First-principles data

H-terminated Si(100)-(2×1), one H per surface dimer atom, reaction Si-H* + MoOCl4 → Si-(MoOCl4·H)*, at a gas pressure of 10 Pa, in a 1.18 nm² simulation cell / transition-state theory on HSE06-D3(BJ)//r2SCAN+rVV10 (remark: r2SCAN+rVV10 missed its lab check on sticking probabilities; a higher saddle may lie on the way; an electron probably moves on adsorption; its electronic state is in doubt; with estimated vibrations) / decadic logarithm of the rate coefficient in s⁻¹ for reaction out of the adsorbed state at 250 °C: 6.5
α-cristobalite SiO2(101) slab terminated with chlorine at 4.9 atoms/nm², bis(ethylbenzene)molybdenum adsorbed, A = 1.63 nm² per cell / rev-vdW-DF2//r2SCAN+rVV10 (remark: not checked against measurements) / E_ads of the molecule (negative = bound): -0.58 eV
bare W(110), reaction [C2H3O2]* + WF6 → F* + [C2H3O2]WF5* at a full inhibitor layer of acetic acid (bound by AcOH → C2H3O2* + ½ H2; 7.4 per nm²), less one molecule per cell,, 1.48 nm² cell / r2SCAN+rVV10 (remark: an unconfirmed saddle) / partial charge of the reacting O atom at the transition state from Bader analysis: -1.20 e / partial charge of the reacting F atom at the transition state from Bader analysis: -0.72 e
clean (0001) surface of ruthenium, reaction C11H19O2* + H2O → Hthd + OH* at a full inhibitor layer of 2,2,6,6-tetramethyl-3,5-heptanedione (enol) (bound by Hthd → C11H19O2* + ½ H2; 1.9 per nm²), at a gas pressure of 10 Pa, in a 1.57 nm² simulation cell / transition-state theory on r2SCAN+rVV10 (remark: this method missed its lab check on layers' densities and losses; the reference surface relaxed to a lower form) / Arrhenius activation energy of the reaction from the adsorbed state at 250 °C: 0.52 eV / log10 of the prefactor of the reaction from the adsorbed state in s⁻¹ at 250 °C: 13.4 / decadic logarithm of the rate coefficient in s⁻¹ for reaction out of the adsorbed state at 250 °C: 8.4 / log10 of the rate constant of the reverse reaction in s⁻¹ at 250 °C: 12.3 / E_A (Arrhenius) for volatile product desorption at 250 °C: 1.66 eV / log₁₀ of the Arrhenius prefactor for desorption of the gaseous reaction product, in s⁻¹, at 250 °C: 21.2
amorphous HfO2 with 6.7 OH/nm², reaction MoOCl4 → MoOCl3* + Cl*, A = 1.19 nm² per cell / HSE06-D3(BJ)//r2SCAN+rVV10 (remark: r2SCAN+rVV10 missed its lab check on barriers; a lower path may exist; a proton moves first, over the path's highest saddle; one patch of a glass that a learned potential made; other bonds change too) / transition-state energy (relative to the separated reactants, after a proton's move): -2.03 eV
clean (111) surface of copper, (1,3-cyclohexadiene)(methylcyclopentadienyl)iridium adsorbed on a full inhibitor layer of aniline (bound by aniline → C6H6N* + ½ H2; 5.4 per nm²), less one molecule per cell,, A = 1.48 nm² per cell / transition-state theory on r2SCAN+rVV10 (remark: not checked against measurements; with estimated vibrations) / common logarithm of k_des in s⁻¹ for the molecularly adsorbed species leaving intact at 150 °C: 12.1
clean TiN(100), reaction RuCpEt(CO)2 → Ru(C5H5)Et(CO)* + CO* (RuCpEt(CO)2 = dicarbonyl(cyclopentadienyl)(ethyl)ruthenium) at a full inhibitor layer of bis(dimethylamino)dimethylsilane (bound by SiMe2(NMe2)2 → SiC4H12N* + C2H6N*; 1.1 per nm²), less one molecule per cell,, A = 1.78 nm² per cell / rev-vdW-DF2//r2SCAN+rVV10 (remark: not checked against measurements; other bonds change too) / ΔE_rxn (separated reactants → adsorbed products): -0.79 eV
bare amorphous Al2O3, tricarbonyl(trimethylenemethane)ruthenium adsorbed on a full inhibitor layer of (dimethylamino)trimethylsilane (bound by SiMe3(NMe2) → SiC4H12N* + CH3*; 0.9 per nm²), 1.11 nm² cell / rev-vdW-DF2//r2SCAN+rVV10 (remark: not checked against measurements; one patch of a glass that a learned potential made) / E_ads of the molecule (negative = bound): -0.80 eV
rutile SnO2(110) terminated by 4.7 terminal and 4.7 bridging OH groups per nm², reaction O-H* + MoOCl4 → O-MoOCl3* + HCl, A = 1.29 nm² per cell / HSE06-D3(BJ)//r2SCAN+rVV10 (remark: r2SCAN+rVV10 missed its lab check on barriers; a higher saddle may lie on the way; a lower path may exist; other bonds change too; sensitive to the slab's thickness; the products lie above the transition state; the saddle covers only an earlier part of the step; the saddle covers only part of the step; the saddle may be that of another motion) / largest on-path barrier, referenced to a local minimum along the path: 0.22 eV
uncovered cubic TaN(100) in a distorted form, MoO2Cl2 adsorbed on a full inhibitor layer of (dimethylamino)trimethylsilane (bound by SiMe3(NMe2) → SiC5H14N* + ½ H2; 1.9 per nm²), less one molecule per cell,, A = 1.54 nm² per cell / optB88-vdW//r2SCAN+rVV10 (remark: not checked against measurements; a better pose may have been missed; its electronic state is in doubt; the ideal slab's distortion is peculiar to this cell) / E_ads of the molecule (negative = bound): -5.05 eV
wurtzite CoO(0001) with 5.7 bridging OH per nm² (a model of cobalt's native oxide), carrying the product of MoO2Cl2 → MoO2Cl* + Cl*, reaction MoO2Cl* + H2 → MoHOCl(OH)*, A = 1.40 nm² per cell / optB88-vdW//r2SCAN+rVV10 (remark: not checked against measurements; other bonds change too; this method nearly closes the oxide's gap) / energy barrier with respect to the adsorbed state: 1.57 eV / ΔE_TS (vs. separated reactants): 1.49 eV / ΔE_rxn (separated reactants → adsorbed products): 0.25 eV
bare Mo(110), reaction Ta(NtBu)(NMe2)3 → Ta(NtBu)(NMe2)2* + NMe2* (Ta(NtBu)(NMe2)3 = (tert-butylimido)tris(dimethylamido)tantalum) at a full inhibitor layer of (dimethylamino)trimethylsilane (bound by SiMe3(NMe2) → SiC5H14N* + ½ H2; 2.0 per nm²), 1.54 nm² cell / optB88-vdW//r2SCAN+rVV10 (remark: not checked against measurements; the inhibitors move aside, over an unknown barrier) / ΔE_rxn (separated reactants → adsorbed products): 1.08 eV
(0001)-oriented β-Si3N4 surface exposing 6.0 Si-H sites/nm² and 6.0 NH sites/nm², reaction N-H* + RuCp2 → N-Ru(C5H5)* + CpH (RuCp2 = bis(cyclopentadienyl)ruthenium), A = 1.50 nm² per cell / optB88-vdW//r2SCAN+rVV10 (remark: r2SCAN+rVV10 missed its lab check on barriers) / energy barrier with respect to the adsorbed state: 2.96 eV / ΔE_TS (vs. separated reactants): 2.23 eV
amorphous WO3 with 4.1 OH per nm² (a model of tungsten's native oxide), carrying the product of O-H* + Mo(NtBu)2(NMe2)2 → O-Mo(NtBu)2(NMe2)* + HNMe2, H2 adsorbed, at a gas pressure of 10 Pa, in a 1.46 nm² simulation cell / transition-state theory on rev-vdW-DF2//r2SCAN+rVV10 (remark: not checked against measurements; one patch of a glass that a learned potential made; the precursor's own reaction is doubtful) / log10 of the equilibrium site occupancy (fraction of sites) by the intact molecule at 250 °C, neglecting reactions: -7.9
clean (111) surface of platinum, reaction MoO2Cl2 → MoO2Cl* + Cl* at a full inhibitor layer of butylphosphonic acid (bound by BuPO3H2 → PC4H10O3* + ½ H2; 4.8 per nm²), less one molecule per cell,, A = 1.67 nm² per cell / optB88-vdW//r2SCAN+rVV10 (remark: not checked against measurements; the reference layer relaxed to a lower form) / ΔE_rxn (separated reactants → adsorbed products): -1.27 eV